First-principles data

Fe4Co in #87 by r²SCAN+SOC => Fe orbital moment for magnetization along the c axis 0.050 μB, μ_orb of Fe (spins ∥ a) 0.050 μB
YZn3N3 in #194 by HSE06+SOC => intrinsic thermopower at 900 K with a scattering rate proportional to the density of states -1025 uV/K
Ca2VN3 in #15 by GW (G₀W₀@r²SCAN) => calculated minimum direct band gap 2.78 eV
Ti2MnSi2 in #127 by r²SCAN => Curie temp. 548 K, magnetic transition temperature (MFA) 642 K, Weiss temperature θ_W 642 K, magnon bandwidth 245 meV, spin wave stiffness D 909 meV Å², exchange stiffness 11 pJ/m
VRh in #65 by r²SCAN+SOC => anisotropy constant K 0.032 MJ/m³, magnetic anisotropy energy (MAE) 0.0055 meV per magnetic atom
Li4RuIrO6 in #5 by r²SCAN shifted to the HSE06 gap => index of refraction n for 589 nm light 0.91
FeNi4Cu2 in #12 by r²SCAN+SOC => orbital moment of Fe with magnetisation in the [0.19 0 1] direction 0.056 μB, orbital moment of Cu with magnetisation in the [0.19 0 1] direction 0.003 μB, orbital moment of Fe with magnetisation in the [1 0 −0.19] direction 0.052 μB, orbital moment of Cu with magnetisation in the [1 0 −0.19] direction 0.002 μB
V4Cr2Mn3 in #164 by r²SCAN+SOC => anisotropy constant K -0.036 MJ/m³, magnetic anisotropy energy (MAE) -0.0029 meV per magnetic atom
CuAuF6 in P21/c, 197Au Mössbauer spectrum by r²SCAN => Mössbauer quadrupole splitting of gold -1.29 mm/s, electric field gradient V_zz at Au -12.1 ×10²¹ V/m², η of the EFG at Au 0.14
AgSc(SeO4)2 in #12 by GW (G₀W₀@r²SCAN) => calculated energy band gap 5.3 eV
ZrAg/InAlAs2(001) Schottky contact by r²SCAN with HSE06 band edges (remark: this method failed its lab check) => electron barrier height 0.35 eV, hole barrier height 1.01 eV
RbTl2HoBr6 in #146 by HSE (remark: 4f levels left out) => calculated band gap in the presence of spin-orbit coupling 4.36 eV, calculated minimum vertical band gap in the presence of SOC 4.48 eV
monoclinic chromium(III) chloride by r²SCAN+SOC => orbital moment of Cr with magnetisation in the [1 0 −0.08] direction -0.016 μB
CdIn4P4Se in R3m by r²SCAN+rVV10 => single-axis rms displacement u_rms (Cd, 0 K) 0.047 Å, single-axis rms displacement u_rms (In, 0 K) 0.041 Å, single-axis rms displacement u_rms (P, 0 K) 0.050 Å, single-axis rms displacement u_rms (Se, 0 K) 0.045 Å
La2YPt in #62 by r²SCAN => electric field gradient V_zz at La -6.54 ×10²¹ V/m², η of the EFG at La 0.54, La quadrupolar coupling constant C_Q (absolute value) 32.6 MHz, highest-frequency La NQR line 6.77 MHz, electric field gradient V_zz at Y -7.90 ×10²¹ V/m², η of the EFG at Y 0.06
BaAg2IrF8 in P2/m by r²SCAN => absolute value of the spin moment μ_S at the Ir site (SOC included) 0.04 μB
AlGeP in #156 by r²SCAN (remark: signs depend on the cell's orientation) => electronic contribution to the Pockels coefficient r22 -0.25 pm/V
Ta3PdAu in #107 by r²SCAN => electric field gradient V_zz at Au -12.2 ×10²¹ V/m², η of the EFG at Au 0.00
TlPr(SO4)2 in #148 by r²SCAN (remark: 4f levels left out) => calculated band gap in the presence of spin-orbit coupling 5.38 eV, calculated minimum vertical band gap in the presence of SOC 5.56 eV
Sc5Te2 in #63 by r²SCAN => number of interstitial electrons per formula unit 0.32
SrMg9Au2 in #141 by r²SCAN => electric field gradient V_zz at Au 8.96 ×10²¹ V/m², η of the EFG at Au 0.63
NiRuPt6 in #12 by r²SCAN+SOC => anisotropy constant K 0.74 MJ/m³, magnetic anisotropy energy (MAE) 0.27 meV per magnetic atom, magnetic anisotropy field H_K 4.3 T, dimensionless magnetic hardness (κ) 2.23, upper limit of the energy product 37 kJ/m³
Ni3Rh2Pt3 in #71 by r²SCAN+SOC => anisotropy constant K 1.74 MJ/m³, magnetic anisotropy energy (MAE) 0.23 meV per magnetic atom, magnetic anisotropy field H_K 6.9 T, dimensionless magnetic hardness (κ) 2.35, upper limit of the energy product 79 kJ/m³
CeInOSe2 in P4/nmm by r²SCAN => O quadrupolar coupling constant C_Q (absolute value) 0.324 MHz, highest-frequency O NQR line 0.096 MHz
L12 ScRh3(111) on a monoclinic ZnSiO3(100) substrate by r²SCAN+rVV10 => interface dipole (ID) 1.20 eV
CoCu7 in #225 by r²SCAN+SOC => anisotropy constant K 0.10 MJ/m³, magnetic anisotropy energy (MAE) 0.059 meV per magnetic atom
RhPt2 in I4/mmm by r²SCAN+SOC => anisotropy constant K -4.19 MJ/m³, magnetic anisotropy energy (MAE) -1.2 meV per magnetic atom
ScAuZn in P-6m2 by r²SCAN => Au quadrupolar coupling constant C_Q (absolute value) 485 MHz, highest-frequency Au NQR line 242 MHz
MgIr2Si in P4/mmm, 193Ir Mössbauer spectrum by r²SCAN => Mössbauer quadrupole splitting of iridium 1.31 mm/s, electric field gradient V_zz at Ir 8.48 ×10²¹ V/m², η of the EFG at Ir 0.00
Ca2MnPt2 in #71 by r²SCAN => electric field gradient V_zz at Pt -32.3 ×10²¹ V/m², η of the EFG at Pt 0.41
CdCON2H4Cl2 in #2, N-site S, site 2i at 0.48 0.06 0.8, in equilibrium with the phases into which the crystal would decompose by r²SCAN+rVV10 with HSE06 band edges => E_form at the VBM (q = +1) 0.43 eV
CuZn2GaS4 in #121 by GW (G₀W₀@r²SCAN) => calculated energy band gap 2.8 eV